Calculated properties

WGe2/H-terminated diamond(111) stack | r2SCAN with HSE06 band edges (remark: this method failed its lab check) | electron barrier: 4.82 eV | hole barrier: 0.48 eV
VN(100)/SrTiO3(100) interface | r2SCAN+rVV10 | shortest distance across: 2.02 Å | interface dipole: -0.29 eV